Computed values

formula & symmetry & system & theory & remark & result & observed \\
\hline
(001)-oriented tetragonal TaNb2C3 surface & I4/mmm, tetragonal & 13.5 Å film & PBEsol & - & DOS near EF (about ±0.2 eV) 0.321 states/eV per atom & - \\
(010)-oriented monoclinic Ga2GeSiO7 surface & Cm, monoclinic & 4.1 Å film & PBEsol & - & VBM depth below vacuum 6.41 eV & - \\
matlockite-type BaFCl & P4/nmm & - & LDA & - & calculated E_gap 5.15 eV & - \\
monoclinic Sr2ZrSnO6 & C2/m, monoclinic & - & rigid-ion Morse (force field) & - & bulk elastic modulus 156 GPa & - \\
heazlewoodite (Ni3S2) & - & (0001) face, 4.8 Å film & r2SCAN & - & specific surface energy 1.44 J m-2 & - \\
hcp Ir & P63/mmc & (10-10) surface, 7.1 Å film & MEAM (force field) & - & specific surface energy 2.86 J m-2 & - \\
(11-20)-oriented rhombohedral ordered InP0.5Sb0.5 surface & R3m, rhombohedral & 8.8 Å film & r2SCAN & doubtful: it includes the strain energy of another functional's geometry & specific surface energy 0.46 J m-2 & - \\
ThCr2Si2-type BaRh2As2 & I4/mmm & (101) surface, 3.8 Å film & LDA & - & specific surface energy 1.30 J m-2 & - \\
(111)-oriented cubic K2PdCl6 surface & Fm-3m, cubic & 23.0 Å film & r2SCAN & - & VBM depth below vacuum 7.19 eV & - \\
beta-Ge3N4 & P63/m & (0001) surface, 6.2 Å film & PBE & doubtful: it includes the strain energy of another functional's geometry & specific surface energy 1.88 J m-2 & - \\
Sc8AlInN10 & P4/m & - & MACE-MPA-0 (machine-learned potential) & - & transverse sound velocity vt of the polycrystalline aggregate 5.559 km s⁻¹; Debye temperature (elastic) 814.9 K & - \\
CsSb2S4 & P-1 & neutral S vacancy (site 4 of 4), 28-atom cell, from the pure elements & vdW-DF-cx & doubtful: it includes the strain energy of another functional's geometry & ΔEf 1.55 eV & - \\
Co & Fd-3m & Ag substituting for Co (16-fold site), 1 in 24 & PBEsol & - & unit-cell edge length a 6.445 angstrom; average distance from the dopant site to its 16 nearest neighbors 2.762 angstrom; ΔV_atom/V_atom 1.952 % & - \\
LiZnPTeSe3 & P1 & - & PET-OMAD-S (machine-learned potential) & - & formation energy -0.41 eV atom⁻¹ & - \\
Na3Bi & Fm-3m & - & AM05 & doubtful: it includes the strain energy of another functional's geometry & formation energy -0.34 eV atom⁻¹ & Na3Bi (P63/mmc): formation enthalpy -190.5 kJ/mol, or -0.4936 eV/atom \\
cubic ordered Zn0.75Cd0.25O & P-43m, cubic & - & SevenNet-0 (machine-learned potential) & - & formation energy -1.34 eV atom⁻¹ & - \\